{"formula": "Ag8Sn3(100)", "sg": "C2/m", "case": "13.6 Å film", "xc": "optB88-vdW", "density of electronic states g(E) within roughly 0.2 eV on either side of the Fermi level [states/eV per atom]": 0.311}
{"formula": "Ti4Ir3", "case": "(10-10) film, about 13 Å thick, with Hf for the outermost Ti", "xc": "r2SCAN", "remark": "doubtful: the average over energy may be far from the value at the Fermi level itself, and can even change the other way", "density of electronic states g(E) within roughly 0.2 eV on either side of the Fermi level [states/eV per atom]": 0.702}
{"formula": "AgAl4Cu2(10-11)", "sg": "R-3m", "case": "12.0 Å film", "xc": "SG4", "density of electronic states g(E) within roughly 0.2 eV on either side of the Fermi level [states/eV per atom]": 0.365}
{"formula": "IrPZr2", "sg": "P2_1/m", "xc": "SG4", "density of electronic states g(E) within roughly 0.2 eV on either side of the Fermi level [states/eV per atom]": 0.714}
{"formula": "MgNbTi2(110)", "sg": "P4/mmm", "case": "7.0 Å film", "xc": "r2SCAN+SOC", "density of electronic states g(E) within roughly 0.2 eV on either side of the Fermi level [states/eV per atom]": 1.498}
{"formula": "PdRhSc2(110)", "sg": "P4/mmm", "case": "4.5 Å film", "xc": "r2SCAN", "density of electronic states g(E) within roughly 0.2 eV on either side of the Fermi level [states/eV per atom]": 0.604}
{"formula": "RuSnTiV(110)", "sg": "F-43m", "case": "8.9 Å film", "xc": "r2SCAN", "density of electronic states g(E) within roughly 0.2 eV on either side of the Fermi level [states/eV per atom]": 0.427, "spin polarization ratio near the Fermi energy [%]": 78.71, "highest spin magnetic moment among all atomic sites [μB]": 2.610}
{"formula": "CNb2(11-20)", "sg": "P-3m1", "case": "7.8 Å film", "xc": "r2SCAN", "density of electronic states g(E) within roughly 0.2 eV on either side of the Fermi level [states/eV per atom]": 0.555}
{"formula": "ThCr2Si2-type As2BaRu2(101)", "sg": "I4/mmm", "case": "7.8 Å film", "xc": "PBEsol", "density of electronic states g(E) within roughly 0.2 eV on either side of the Fermi level [states/eV per atom]": 0.984}
{"formula": "CrMo2N4Ru(10-10)", "sg": "P-3m1", "case": "7.3 Å film", "xc": "r2SCAN", "density of electronic states g(E) within roughly 0.2 eV on either side of the Fermi level [states/eV per atom]": 0.511, "spin polarization ratio near the Fermi energy [%]": 20.89, "highest spin magnetic moment among all atomic sites [μB]": 2.352}
{"formula": "Ge2Ru3Ta", "sg": "P4/mmm", "xc": "HSE12", "density of electronic states g(E) within roughly 0.2 eV on either side of the Fermi level [states/eV per atom]": 0.414}
{"formula": "D024 Pt3Zr(0001)", "case": "6.9 Å film", "xc": "HSE06", "density of electronic states g(E) within roughly 0.2 eV on either side of the Fermi level [states/eV per atom]": 0.491}
{"formula": "Pt4PdZn5", "sg": "P4/mmm", "case": "(110) surface, 8.0 Å film", "xc": "LDA", "remark": "doubtful", "density of electronic states g(E) within roughly 0.2 eV on either side of the Fermi level [states/eV per atom]": 0.416}
{"formula": "VSn3SSe7", "sg": "Pm", "case": "sheet, 2 layers", "xc": "rVV10", "density of electronic states g(E) within roughly 0.2 eV on either side of the Fermi level [states/eV per atom]": 0.263, "spin polarization ratio near the Fermi energy [%]": 40.18, "highest spin magnetic moment among all atomic sites [μB]": 0.756}
{"formula": "TiIrPdCu", "sg": "F-43m", "case": "(110) surface, 8.5 Å film", "xc": "PBEsol", "density of electronic states g(E) within roughly 0.2 eV on either side of the Fermi level [states/eV per atom]": 0.522}
{"formula": "SrAu5Zn", "case": "(100) film, about 11 Å thick, with Pt for the outermost Au", "xc": "MS-B86bl", "remark": "doubtful", "density of electronic states g(E) within roughly 0.2 eV on either side of the Fermi level [states/eV per atom]": 0.305}
{"formula": "Al8CuRh2(010)", "sg": "C2/m", "case": "20.4 Å film", "xc": "HSE06", "density of electronic states g(E) within roughly 0.2 eV on either side of the Fermi level [states/eV per atom]": 0.282}
{"formula": "CuHfPd2", "sg": "I4/mmm", "xc": "HSE06", "density of electronic states g(E) within roughly 0.2 eV on either side of the Fermi level [states/eV per atom]": 0.312, "mean magnitude of the group velocity on the Fermi surface [10⁵ m/s]": 6.511}
{"formula": "MgMnRhPt", "sg": "F-43m", "case": "(110) surface, 4.3 Å film", "xc": "TASK", "density of electronic states g(E) within roughly 0.2 eV on either side of the Fermi level [states/eV per atom]": 0.589, "spin polarization ratio near the Fermi energy [%]": 50.98, "highest spin magnetic moment among all atomic sites [μB]": 4.193}
{"formula": "Ag4Cu(001)", "sg": "C2/c", "case": "9.2 Å film", "xc": "HISS", "density of electronic states g(E) within roughly 0.2 eV on either side of the Fermi level [states/eV per atom]": 0.262}
{"formula": "Ir3PtAl4", "sg": "P4/mmm", "xc": "HISS", "density of electronic states g(E) within roughly 0.2 eV on either side of the Fermi level [states/eV per atom]": 0.122}
{"formula": "MgAg2Cu", "case": "(100) film, about 10 Å thick ({110} on the underlying tetragonal axes), with Cd for the outermost Ag", "xc": "r2SCAN", "density of electronic states g(E) within roughly 0.2 eV on either side of the Fermi level [states/eV per atom]": 0.323}
{"formula": "As4Ca3Pd2", "sg": "C2/m", "xc": "r2SCAN+SOC", "density of electronic states g(E) within roughly 0.2 eV on either side of the Fermi level [states/eV per atom]": 0.319}
{"formula": "CeNiSb2", "sg": "P4/nmm", "xc": "mTASK", "density of electronic states g(E) within roughly 0.2 eV on either side of the Fermi level [states/eV per atom]": 0.983}